{"formula": "Nb-W-Mo compound NbW4Mo", "sg": "Amm2", "xc": "HSE06", "theoretical energy band gap [eV]": 0.00}
{"formula": "barium magnesium gold silicide BaMg2AuSi", "sg": "Fmm2", "xc": "HSEsol", "theoretical energy band gap [eV]": 0.00}
{"formula": "A-Gd2O3", "case": "(11-20)-oriented surface, 5.6 Å film", "xc": "PBEsol", "theoretical energy band gap [eV]": 1.66, "experiment": "bulk Gd2O3 (Ia-3): band gap = 5.5 eV"}
{"formula": "N8Si5Sn", "sg": "F-43m", "xc": "GLLB-SC", "theoretical energy band gap [eV]": 5.87}
{"formula": "Pb2SeSn2Te3", "sg": "C2/m", "case": "(100)-oriented surface, 14.5 Å film", "xc": "PBEsol", "theoretical energy band gap [eV]": 0.59}
{"formula": "barium gallium germanide Ba3Ga2Ge2", "sg": "Immm", "case": "(010)-oriented surface, 10.0 Å film", "xc": "r2SCAN", "theoretical energy band gap [eV]": 0.00}
{"formula": "Rh-Co compound RhCo", "sg": "I41/amd", "case": "(110)-oriented surface, 6.4 Å film", "xc": "PBEsol+DMFT", "theoretical energy band gap [eV]": 0.00}
{"formula": "manganese iridium oxide Mn2IrO4", "sg": "Cmmm", "xc": "HSE06", "theoretical energy band gap [eV]": 0.00}